the reaction Ru(Me-amd)2(CO)2* → Ru(Me-amd)2(CO)* + CO* on Ru(10-15), Me-amd: N,N'-dimethylacetamidinate by r²SCAN+rVV10//rev-vdW-DF2 (remark: the same calculation in rev-vdW-DF2 missed its lab check; DFT didn't follow the whole path) → transition-state energy relative to the adsorbed reactant 0.54 eV, saddle-point energy with respect to the gaseous reactant -5.89 eV